Simulation summary

| Crystal | System | Functional | Remark | Number of contacts from film O to electrode Ni, normalized by interface area [per nm²] | Length of the shortest contact between oxygen in the film and nickel in the electrode [Å] | Mean contact distance d(O_film–Ni_electrode) [Å] | Number of contacts from film Zr to electrode Ni, normalized by interface area [per nm²] | Length of the shortest contact between zirconium in the film and nickel in the electrode [Å] | Mean contact distance d(Zr_film–Ni_electrode) [Å] |
|---|---|---|---|---|---|---|---|---|---|
| shorted MIM capacitor with Ni(001) electrodes and a tetragonal (P42/nmc) ZrO₂(100) dielectric | 8 cation planes thick, clamped to the polar phase's lattice, pseudocubic indices, fourfold axis in the plane along the polar phase's long axis, fcc Ni strained to fit the film, abrupt single-domain model, at the narrower of its two interfaces | r2SCAN+rVV10 | not checked against measurements | 15.0 | 1.93 | 1.98 | 28.1 | 2.72 | 3.17 |